With DFT-PBEsol, we obtain for orthorhombic SrMg2Si2O7 (#44) a bulk modulus B0 of 135 GPa. Calculations on tetragonal BaCa3Zn2 intermetallic (#99) with DFT-r2SCAN yield a bulk modulus B0 of 22 GPa. With DFT-PBEsol, we obtain for rhombohedral LaYSeP (#160) a bulk modulus B0 of 82 GPa. With MACE-MPA-0 (machine-learned potential), we obtain for tetragonal YCoBN (#129) a bulk modulus B0 of 192 GPa.